LDA gives a neutral lithium monovacancy (14-fold site) in GaLi2 in Cmcm, #63 (Ga-rich case, periodic cell with 36 atoms) (remark: doubtful: it includes the strain energy of another functional's geometry) a defect formation enthalpy ΔH_f of 0.32 eV.
SevenNet-0+D3(BJ) (machine-learned potential) predicts that a neutral oxygen monovacancy (site 4 of 6) in ordered Sn0.5Si0.5O2 in P2, #3 (36-atom host supercell, chemical potentials taken from the elemental phases) has a defect formation enthalpy ΔH_f of 2.84 eV.
PET-OMAD-S (machine-learned potential) gives the neutral carbon self-interstitial in Nb2CN in R-3m, #166 (28-atom host supercell, chemical potentials taken from the elemental phases) a defect formation enthalpy ΔH_f of 4.65 eV.
SevenNet-0 (machine-learned potential) gives neutral fluorine in an interstitial position in NbTa2K3O9 in P4/mmm, #123 (30-atom host supercell, chemical potentials taken from the elemental phases) a defect formation enthalpy ΔH_f of 0.49 eV.
PBE predicts that a neutral Ge vacancy (site 2 of 2) in GeSi4 in Cm (30-atom cell, Si-rich) has a defect formation enthalpy ΔH_f of 3.33 eV.
PET-OMat-S (machine-learned potential) gives a neutral Mn-on-Si antisite in MnNi2Si in Fm-3m (32-atom cell, from the pure elements) a defect formation enthalpy ΔH_f of 1.75 eV.
PBEsol predicts that a neutral antimony-on-arsenic antisite in In3AsSb2 in Cm, #8 (30-atom host supercell, chemical potentials taken from the elemental phases) (remark: doubtful: it includes the strain energy of another functional's geometry) has a defect formation enthalpy ΔH_f of 0.06 eV.
RPBE predicts that a neutral titanium-on-bismuth antisite (site 2 of 2) in MoTiBi2O8 in C2, #5 (24-atom host supercell, chemical potentials taken from the elemental phases) (remark: doubtful: it includes the strain energy of another functional's geometry) has a defect formation enthalpy ΔH_f of -3.16 eV.
PET-OMAD-S (machine-learned potential) predicts that a neutral As-on-Sb antisite in Al6P3Sb2As in C2 (36-atom cell, from the pure elements) has a defect formation enthalpy ΔH_f of -0.79 eV.
r²SCAN gives a neutral titanium-on-magnesium antisite in a sheet of magnesium titanate (30-atom host supercell, chemical potentials taken from the elemental phases) a defect formation enthalpy ΔH_f of 0.65 eV.
PBE gives the neutral hafnium self-interstitial in NbHf3O8 in Pmm2, #25 (24-atom host supercell, chemical potentials taken from the elemental phases) (remark: doubtful) a defect formation enthalpy ΔH_f of 3.21 eV.
PET-OMat-S (machine-learned potential) predicts that a neutral silicon monovacancy (next to 4 Nb and 2 Pt) in Pt2NbSi3 in Pmc21, #26 (24-atom host supercell, chemical potentials taken from the elemental phases) has a defect formation enthalpy ΔH_f of 2.40 eV.
PET-OMat-S (machine-learned potential) predicts that a neutral tin monovacancy in SnSi2O6 in C2, #5 (36-atom host supercell, chemical potentials taken from the elemental phases) has a defect formation enthalpy ΔH_f of 11.57 eV.
r²SCAN predicts that a neutral nitrogen-on-aluminum antisite in a sheet of aluminum nitride (Al-rich case, periodic cell with 32 atoms) (remark: doubtful: it includes the strain energy of another functional's geometry) has a defect formation enthalpy ΔH_f of 11.81 eV.
PBE gives a neutral carbon-on-boron antisite in BC2As in Pmm2, #25 (32-atom supercell at +1% equibiaxial strain parallel to (100), pure elements as reservoirs) (remark: doubtful: it includes the strain energy of another functional's geometry) a defect formation enthalpy ΔH_f of 2.63 eV.
LDA predicts that a neutral lead-on-gold antisite in PbAu2 in I41/amd, #141 (-0.8% biaxial (001) strain, 24-atom supercell, Pb-rich conditions) (remark: doubtful: it includes the strain energy of another functional's geometry) has a defect formation enthalpy ΔH_f of -0.15 eV.